Calculated properties

Compound, Symmetry, System, Theory, Remark, Result
CdI2-type titanium ditelluride, -, -, r2SCAN+D3(BJ), -, density of states within about 0.2 eV of the Fermi level 0.421 states/eV per atom; mean Fermi velocity 4.035 10⁵ m/s
MgZrZn2, Fm-3m, "(110) surface, 20.7 Å film", DFT (LDA), -, density of states within about 0.2 eV of the Fermi level 0.430 states/eV per atom
Pd7In intermetallic, -, "(100) thin film, thickness ≈ 8 Å, Al substituted for the outermost In", DFT-r2SCAN, -, density of states within about 0.2 eV of the Fermi level 1.183 states/eV per atom
tetragonal YbFe4Ge2 (ytterbium iron germanide), P42/mnm, "(100) face, 10.6 Å slab", DFT-r2SCAN, 4f moments left out, density of states within about 0.2 eV of the Fermi level 0.730 states/eV per atom; spin polarisation near the Fermi level -31.34 %; largest spin moment on one atom 2.631 μB
orthorhombic TiRu3P2 (titanium ruthenium phosphide), Pmc21, "(010) face, 20.4 Å slab", DFT-r2SCAN, "doubtful: the average over energy may be far from the value at the Fermi level itself, and can even change the other way", density of states within about 0.2 eV of the Fermi level 0.363 states/eV per atom
Hf4MoPd, P4/mmm, "(101) surface, 9.4 Å film", DFT-HSE06, -, density of states within about 0.2 eV of the Fermi level 0.876 states/eV per atom
monoclinic Ca2Pd6Sb (calcium palladium antimonide), C2/m, "(110) face, 9.7 Å slab", DFT-PBEsol, -, density of states within about 0.2 eV of the Fermi level 0.477 states/eV per atom
orthorhombic ZrCoSi3 (zirconium cobalt silicide), Cmmm, -, DFT (LDA), -, density of states within about 0.2 eV of the Fermi level 0.313 states/eV per atom
orthorhombic Sc6Zn5Sn intermetallic, Cmmm, "(010) face, 14.2 Å slab", r2SCAN+rVV10, -, density of states within about 0.2 eV of the Fermi level 0.958 states/eV per atom
fcc ruthenium monohydride(110) surface, -, 7.0 Å slab, HISS, -, density of states within about 0.2 eV of the Fermi level 0.472 states/eV per atom
rhombohedral NiAgCu2 intermetallic, R3m, "(11-20) face, 5.3 Å slab", DFT-r2SCAN, -, density of states within about 0.2 eV of the Fermi level 0.539 states/eV per atom; largest spin moment on one atom 0.724 μB
orthorhombic Pd2Cu3Ga8 intermetallic, Cmmm, "(010) face, 6.1 Å slab", DFT-PBEsol, doubtful, density of states within about 0.2 eV of the Fermi level 0.531 states/eV per atom
Pt4Pd4Bi, I4/mmm, "(110) surface, 12.0 Å film", DFT-PBEsol, -, density of states within about 0.2 eV of the Fermi level 1.138 states/eV per atom
cubic MnAuCuAl intermetallic, F-43m, "(110) face, 8.6 Å slab", DFT-PBEsol, -, density of states within about 0.2 eV of the Fermi level 0.469 states/eV per atom; largest spin moment on one atom 3.937 μB
Ba2AuCu, Fm-3m, -, DFT-PBEsol, -, density of states within about 0.2 eV of the Fermi level 0.902 states/eV per atom; mean Fermi velocity 4.981 10⁵ m/s; shear modulus (Hill average) 15.36 GPa; Young's modulus (Hill average) 40.14 GPa; elastic constant C11 55.17 GPa; elastic constant C12 24.35 GPa
tetragonal RuPtNi2 intermetallic, P4/mmm, "(110) face, 11.2 Å slab", DFT (LDA), -, density of states within about 0.2 eV of the Fermi level 1.370 states/eV per atom
monoclinic VNiGe (vanadium nickel germanide), P21/m, -, DFT-r2SCAN, -, density of states within about 0.2 eV of the Fermi level 0.564 states/eV per atom
Nb2W6Mo3, C2/m, "(110) surface, 4.4 Å film", DFT-r2SCAN, -, density of states within about 0.2 eV of the Fermi level 0.955 states/eV per atom
Sc4HfAl2, R-3m, "(0001) surface, 21.8 Å film", DFT (LDA), -, density of states within about 0.2 eV of the Fermi level 1.288 states/eV per atom
HfSb2, Pnnm, "(010) surface, 11.2 Å film", rev-vdW-DF2, doubtful, density of states within about 0.2 eV of the Fermi level 0.443 states/eV per atom
Ti2In2N, R-3m, "(10-11) surface, 5.4 Å film", DFT-HSE06, -, density of states within about 0.2 eV of the Fermi level 0.701 states/eV per atom
rhombohedral RhPt4 intermetallic, R-3m, "(0001) face, 11.2 Å slab", SOGGA, -, density of states within about 0.2 eV of the Fermi level 1.912 states/eV per atom
SrAu2Al2, -, "(100) film, about 9 Å thick (on the ordered crystal's own axes), with Ga for the outermost Al", DFT-HSE06, -, density of states within about 0.2 eV of the Fermi level 0.516 states/eV per atom
orthorhombic AgCuAu2Sn2 intermetallic, Cmme, "(010) face, 6.6 Å slab", DFT (LDA), doubtful, density of states within about 0.2 eV of the Fermi level 0.287 states/eV per atom